{"formula": "LiMnAlO4", "sg": "Imma, orthorhombic", "xc": "r2SCAN+U", "splitting between the top valence band and the next same-spin band [eV]": 0.01}
{"formula": "KNpI6", "sg": "C2/m, monoclinic", "xc": "r2SCAN+rVV10", "convex hull distance ΔE_hull [meV per atom]": 119, "atomization energy per atom [eV atom⁻¹]": 2.85, "ρ_calc [g/cm^3]": 4.73, "formation energy E_f calculated with spin–orbit coupling (SOC) [eV atom⁻¹]": -1.032}
{"formula": "V11W2", "sg": "R-3m", "xc": "r2SCAN", "V 3d PDOS at EF (states/eV/V atom)": 0.53, "W 5d PDOS at EF (states/eV/W atom)": 0.39}
{"formula": "KLaAg2Sb2", "sg": "P-3m1, trigonal", "xc": "r2SCAN+rVV10", "cell volume per atom [A^3/atom]": 28.8}
{"formula": "MnSnWO6", "sg": "P-31c, trigonal", "xc": "r2SCAN+U", "avg. spin mag. moment per Mn (own + induced) [μB]": 5}
{"formula": "Fr3AlH6", "sg": "Fm-3m, cubic", "xc": "r2SCAN", "⟨V_Bader⟩(Fr) [Å^3]": 40.3, "⟨V_Bader⟩(Al) [Å^3]": 4.8, "⟨V_Bader⟩(H) [Å^3]": 13.4}
{"formula": "Mg4Ni2Ga3", "sg": "C2/m", "xc": "r2SCAN", "electronic DOS at the Fermi energy [per eV per atom]": 0.30}
{"formula": "CaCoPdSi2", "sg": "I-4m2", "xc": "r2SCAN", "Ca 3d PDOS at EF (states/eV/Ca atom)": 0.29, "Co 3d PDOS at EF (states/eV/Co atom)": 0.61, "Pd 4d PDOS at EF (states/eV/Pd atom)": 0.18, "Si 3p PDOS at EF (states/eV/Si atom)": 0.30}
{"formula": "BeCN2", "sg": "I-42d, tetragonal", "xc": "r2SCAN", "in-plane (ab) hole effective mass [mₑ]": 4.7, "c-axis hole effective mass [mₑ]": 0.84}
{"formula": "Cs3RbCd2Sn2", "sg": "Pm, monoclinic", "xc": "r2SCAN", "dNN(Cd–Sn) [Å]": 2.77, "dNN(Rb–Sn) [Å]": 3.98, "dNN(Cs–Rb) [Å]": 4.00, "dNN(Cs–Sn) [Å]": 4.00, "first-neighbor distance r(Cs–Cs) [Å]": 4.02}
{"formula": "Sr2Ag6Zn3", "sg": "R-3c, rhombohedral", "xc": "r2SCAN", "⟨V_Bader⟩(Sr) [Å^3]": 19.4, "⟨V_Bader⟩(Ag) [Å^3]": 23.7, "⟨V_Bader⟩(Zn) [Å^3]": 16.1}
{"formula": "BeSeO4·4H2O", "sg": "Cmce, orthorhombic", "xc": "r2SCAN+rVV10", "Vzz at the Be nucleus [×10²¹ V/m²]": 0.068, "EFG asymmetry parameter η at the Be site": 0.73, "Be quadrupolar coupling constant CQ (absolute value) [MHz]": 0.087, "highest pure quadrupole resonance frequency of beryllium [MHz]": 0.047, "Vzz at the Se nucleus [×10²¹ V/m²]": -1.03, "EFG asymmetry parameter η at the Se site": 0.64}
{"formula": "Mg2PtGe", "sg": "P21/m, monoclinic", "xc": "r2SCAN", "C46 [GPa]": 12.1}
{"formula": "K2CeW3O12", "sg": "R-3m, rhombohedral", "xc": "r2SCAN", "convex hull distance ΔE_hull [meV per atom]": 84, "atomization energy per atom [eV atom⁻¹]": 6.05, "ρ_calc [g/cm^3]": 5.39, "formation energy E_f calculated with spin–orbit coupling (SOC) [eV atom⁻¹]": -2.510}
{"formula": "BaMnBr4", "sg": "I41/amd, tetragonal", "xc": "r2SCAN+U+rVV10", "cell volume per atom [A^3/atom]": 38.2}
{"formula": "La4Co2Ni", "sg": "I-42d, tetragonal", "xc": "r2SCAN", "ρ_calc [g/cm^3]": 7.21}
{"formula": "Zr3NiRhCuAl3", "sg": "P-6, hexagonal", "xc": "r2SCAN", "⟨V_Bader⟩(Zr) [Å^3]": 14.4, "⟨V_Bader⟩(Ni) [Å^3]": 24.5, "⟨V_Bader⟩(Rh) [Å^3]": 26.1, "⟨V_Bader⟩(Cu) [Å^3]": 20.9, "⟨V_Bader⟩(Al) [Å^3]": 11.3}
{"formula": "Ag4P3Se4", "sg": "P-1, triclinic", "xc": "r2SCAN", "silver 4d occupation number per atom": 9.8, "VBM-referenced center of mass of the occupied Ag 4d partial DOS [eV]": -3.82, "phosphorus 3p occupation number per atom": 3.3, "selenium 4p occupation number per atom": 4.5, "VBM-referenced center of mass of the occupied Se 4p partial DOS [eV]": -2.89}
{"formula": "C12H14N4O4", "sg": "P-1, triclinic", "xc": "r2SCAN+rVV10", "hole mass mh at 4° off the b-axis [mₑ]": 3.7, "mh at 5° to [001] [mₑ]": 19}
{"formula": "Cu8Ga", "sg": "I4/mmm", "xc": "r2SCAN", "⟨V_Bader⟩(Cu) [Å^3]": 11.7, "⟨V_Bader⟩(Ga) [Å^3]": 12.5}
{"formula": "TiFe6Ge6", "sg": "P6/mmm", "xc": "r2SCAN", "bulk modulus B [GPa]": 142}
{"formula": "LaCuAsF", "sg": "P4/nmm, tetragonal", "xc": "r2SCAN", "Vzz at the F nucleus [×10²¹ V/m²]": 1.14, "EFG asymmetry parameter η at the F site": 0.00}
{"formula": "Ca2MgNi3As4", "sg": "P-4m2, tetragonal", "xc": "r2SCAN", "Ca 3d PDOS at EF (states/eV/Ca atom)": 0.13, "Ni 3d PDOS at EF (states/eV/Ni atom)": 0.58, "As 4s PDOS at EF (states/eV/As atom)": 0.022, "As 4p PDOS at EF (states/eV/As atom)": 0.30}
{"formula": "CrAu3", "sg": "Pm-3m", "xc": "r2SCAN", "formation energy per atom [eV atom⁻¹]": -0.06}
{"formula": "BiSF", "sg": "P63mc", "xc": "HSE06", "calculated bandgap energy [eV]": 2.35}
{"formula": "MoRu4Al3", "sg": "P4/mmm, tetragonal", "xc": "r2SCAN", "⟨V_Bader⟩(Mo) [Å^3]": 12.7, "⟨V_Bader⟩(Ru) [Å^3]": 20.2, "⟨V_Bader⟩(Al) [Å^3]": 5.1}
{"formula": "CeRhSi3", "sg": "I4mm, tetragonal", "xc": "r2SCAN", "G-modulus [GPa]": 64.7, "elastic modulus (E) [GPa]": 165, "transverse contraction ratio": 0.27, "ρ_calc [g/cm^3]": 6.22, "bulk modulus (K) [GPa]": 120, "universal anisotropic index": 0.01}
{"formula": "Ba4SbAsO", "sg": "I4mm, tetragonal", "xc": "r2SCAN+rVV10", "barium 5p occupation number per atom": 5.9, "VBM-referenced center of mass of the occupied Ba 5p partial DOS [eV]": -13.28, "antimony 5s occupation number per atom": 1.8, "VBM-referenced center of mass of the occupied Sb 5s partial DOS [eV]": -7.78, "antimony 5p occupation number per atom": 4.9, "VBM-referenced center of mass of the occupied Sb 5p partial DOS [eV]": -0.96}
{"formula": "Y2CrRuO7", "sg": "Imma, orthorhombic", "xc": "r2SCAN+U", "formation energy per atom [eV atom⁻¹]": -2.78}
{"formula": "Cs3Cd2GeCl9", "sg": "P-3m1, trigonal", "xc": "r2SCAN+rVV10", "cesium 5p occupation number per atom": 6.0, "VBM-referenced center of mass of the occupied Cs 5p partial DOS [eV]": -7.14, "cadmium 4d occupation number per atom": 10, "VBM-referenced center of mass of the occupied Cd 4d partial DOS [eV]": -7.89, "germanium 4s occupation number per atom": 1.9, "VBM-referenced center of mass of the occupied Ge 4s partial DOS [eV]": -5.86}
{"formula": "SrGe2P2", "sg": "P42mc", "xc": "r2SCAN", "⟨V_Bader⟩(Sr) [Å^3]": 20.3, "⟨V_Bader⟩(Ge) [Å^3]": 19.5, "⟨V_Bader⟩(P) [Å^3]": 29.3}
{"formula": "Bi8Ti4O21", "sg": "C2, monoclinic", "xc": "r2SCAN", "ΔE(VB1–VB2) [eV]": 0.00}